At the DFT (LDA) level, monoclinic ordered In0.5Ga0.5Cl3 (C2) shows a harmonic mean of the directional hole effective masses of 1.814 m0, a Hill-averaged shear modulus GH of 11.08 GPa, a VRH-averaged elastic modulus E of 28.38 GPa and a Poisson's ratio (Hill) of 0.280.
At the r²SCAN+D3(BJ)-ATM level, monoclinic GeH2Br2 (C2/c) (remark: doubtful) shows a harmonic mean of the directional hole effective masses of 2.391 m0.
According to DFT-PBEsol, tetragonal BaAgAsS4 (I-4) (remark: doubtful: it relaxed to a cell whose proportions differ from the given one's by over 8%) has a harmonic mean of the directional hole effective masses of 1.270 m0.
According to DFT (LDA), AgScSe2 (P3m1) (on the lattice of AgAlSe2) has a harmonic mean of the directional hole effective masses of 0.265 m0.